First-principles data

| crystal | theory | remark | spread (σ) between samples of the long-range migration energy barrier from the most stable site, charge +2 [eV] |
|---|---|---|---|
| an O vacancy in amorphous In-Ga-Zn oxide (In:Ga:Zn = 3:1:1) | HSE06 (relaxed in HSE06) | a learned potential made the glass; not checked against measurements | 0.29 |